Computed values

Formula; Symmetry; Case; Theory; E_vac − EF [eV]
NiPt2Fe3(101) slab; P4/mmm, No. 123; 10.3 Å film; DFT-r2SCAN; 4.45